First-principles data

Cu2MgSiTe4 [I-42m], gap: HSE06 by r2SCAN with the gap of HSE06, with independent particles => largest principal static electronic refractive index n(0) 2.96, single-oscillator energy E0 3.9 eV